Relaxed structures from a DFT study of the gas-phase protolysis IrCl3 + HN(CH3)2 → Ir(N(CH3)2)Cl2 + HCl

They can include metastable forms and fragments. Learned potentials proposed many of the starting structures.

A free molecule (2 C, 2 Cl, 6 H, 1 Ir and 1 N atoms, singlet), relaxed in ωB97X-D3(BJ):
12
pbc="F F F"
Ir -1.327 -0.567 1.077
C 0.358 1.401 -0.093
H -0.28 2.003 0.563
H 0.235 1.736 -1.137
H 1.413 1.525 0.201
N -0.016 -0.007 0.013
C 0.764 -0.922 -0.817
H 0.653 -0.643 -1.878
H 1.828 -0.856 -0.538
H 0.409 -1.949 -0.669
Cl -3.325 -0.621 0.153
Cl -0.712 -1.1 3.123

A free molecule (2 C, 2 Cl, 6 H, 1 Ir and 1 N atoms, triplet), relaxed in ωB97X-D3(BJ):
12
pbc="F F F"
Ir -1.507 -0.994 0.698
C 0.417 1.141 0.685
H 1.517 1.22 0.698
H 0.038 1.225 1.711
H 0.01 1.972 0.081
N 0.032 -0.135 0.115
C 0.644 -0.487 -1.15
H 0.243 0.153 -1.957
H 1.735 -0.345 -1.084
H 0.43 -1.534 -1.397
Cl -2.706 -0.656 -1.16
Cl -0.854 -1.559 2.762

The reactants' complex (2 C, 3 Cl, 7 H, 1 Ir and 1 N atoms, triplet), relaxed in ωB97X-D3(BJ):
14
pbc="F F F"
Ir -1.288 -0.473 1.147
Cl -2.745 -1.54 2.436
Cl -2.171 -1.312 -0.752
Cl -0.529 0.809 2.846
C 0.08 1.31 -0.793
H 0.994 1.713 -1.258
H -0.418 2.102 -0.218
H -0.6 0.94 -1.571
N 0.423 0.189 0.116
H 1 0.569 0.865
C 1.178 -0.877 -0.578
H 1.453 -1.653 0.147
H 0.536 -1.319 -1.35
H 2.087 -0.459 -1.039
